Calculated properties

| Compound | Symmetry | Case | Method | Remark | ⁹¹Zr dipolar hyperfine term T (A∥ = a_iso + 2T) [MHz] |
|---|---|---|---|---|---|
| baddeleyite (ZrO2) | - | oxygen vacancy paired with substitutional chlorine on the oxygen site, charge 0, spin 1/2, on the O site with 3 Zr at a mean 2.09 Å and the O site with 3 Zr at a mean 2.09 Å, about C1 symmetry, nucleus: Zr with 5 O at 2.11 to 2.34 Å and 1 Cl at 2.42 Å, with the most spin | PBEsol on HSE06 geometries | hardly checked against measurements for such a metal; the orbital term is left out, and may be large; the isotropic part lacks core polarization | 10.3 |
| HfZrO4 | Pc | Sc on Hf's site next to Ta on Hf's site, polar orthorhombic phase, Hf and Zr in alternate (001) planes, charge +1, spin 1/2, about C1 symmetry, nucleus: Zr with 7 O at 2.02 to 2.27 Å, 2.27 Å from the atom with the most spin | PBEsol on HSE06 geometries | the isotropic part lacks core polarization | 0.45 |